Computed values

| formula | symmetry | method | electronic DOS at the Fermi energy [per eV per atom] |
|---|---|---|---|
| Cl4IrSc4 | C2/c | r2SCAN | 0.41 |
| Ta3W | P2/m | r2SCAN | 0.95 |
| Cu2InS3 | Fdd2 | r2SCAN | 0.45 |
| GdRh4Cd | F-43m | r2SCAN | 0.83 |
| Sc4AlGe7 | I-4m2 | r2SCAN | 0.41 |
| BaGa3Sr | Cmcm | r2SCAN | 0.69 |
| FePtRh4 | P4/mmm | r2SCAN | 1.06 |
| Ca3Mn2O12V3 | Ia-3d | r²SCAN+U | 0.30 |
| Ge2In3NiSr3 | P-62m | r2SCAN | 0.37 |
| La6MgAl5 | Cmmm | r2SCAN | 0.53 |
| GdGePt | Pnma | r2SCAN | 0.44 |
| AlMg6Zn2 | Immm | r2SCAN | 0.34 |